{"compound": "CaF₁₁Pa₂", "space_group": "Ibam, #72", "method": "r²SCAN", "calculated Eg [eV]": 0.00}
{"compound": "Na2SbBr5", "space_group": "C2", "method": "r²SCAN+rVV10", "Sb quadrupolar coupling constant CQ (absolute value) [MHz]": 27.7, "maximum antimony nuclear quadrupole resonance (NQR) frequency [MHz]": 8.29}
{"compound": "Ag₂Mg₃Y", "space_group": "P6₃/mmc, #194", "method": "r²SCAN", "second-order elastic constant C11 [GPa]": 100, "second-order elastic constant C12 [GPa]": 47.3, "second-order elastic constant C13 [GPa]": 35.8, "second-order elastic constant C33 [GPa]": 94.8, "second-order elastic constant C44 [GPa]": 21.5}
{"compound": "BrClCsCu₂I", "space_group": "P2₁/m, #11", "method": "r²SCAN+rVV10", "rigidity modulus [GPa]": 8.6, "Young's modulus E [GPa]": 22.3, "Poisson ratio": 0.30, "crystallographic density Dx [g/cm3]": 4.89, "modulus of hydrostatic compression [GPa]": 17.9, "elastic anisotropy index Aᵁ": 1.2}